Computed values

Task: estimate the HSE06 result for cubic double perovskite strontium aluminum tantalate.
Answer: min[E_CB2(k) − E_CB1(k)] for k near the CBM (HSE06, up to 5 eV) 0.00 eV

Task: estimate the r2SCAN result for the dilute limit of Ga doping in ScNi2Ge3 in I4/mmm.
Answer: solution energy of Ga -0.24 eV, dissolution energy of gallium at saturation 0.12 eV, change in crystal volume on incorporating a single gallium impurity -0.4 Å3 and solution enthalpy difference (at saturation minus from the element) 0.36 eV

Q: What does r2SCAN give for CaTa2O6 in Pm-3?
A: The calculated density is 7.02 g/cm³, the decomposition energy (negative if stable) is 87 meV/atom and the cohesive energy E_c is 7.10 eV per atom.

Task: estimate the HSE06 result for Ba3SrTa2O9 in P63/m.
Answer: net spin moment 0.00 μB/atom

Q: What does r2SCAN give for columbite-type calcium metaniobate?
A: The shear modulus is 55 GPa and the E-modulus is 141 GPa.

Q: What does r2SCAN give for Sc4Zn3Al in R-3m?
A: The volume per atom is 18.7 Å³ per atom.

Task: estimate the r2SCAN result for InAsTe3 in P21/m.
Answer: net spin moment 0.00 μB/atom

Q: What does r2SCAN give for Ti10Ga3Sb3 in Fmm2?
A: The volume per atom is 17.3 Å³ per atom.

Q: What does RPBE give for Ti4N5(001) surface in I4/m (remark: on (001), with the saddle 0.12 eV below the gas)?
A: The activation barrier E_a for dissociating gaseous H2O on the surface, calculated with the RPBE functional is 0.00 eV.

Q: What does r2SCAN give for cubic chromium nitride?
A: The calculated density is 6.17 g/cm³, the decomposition energy (negative if stable) is -315 meV/atom and the cohesive energy E_c is 5.00 eV per atom.
Measurements on it find a density of 6.14 g/cm³ (cubic, theoretical) and a cohesive energy of 5.14 eV per atom (NaCl type).

Task: estimate the r2SCAN result for Pt3Au2 in R-3m.
Answer: net spin moment 0.00 μB/atom

Task: estimate the r2SCAN result for GdFe2SiC(112) surface in Cmcm.
Answer: E_ads(O) from r2SCAN -1.507 eV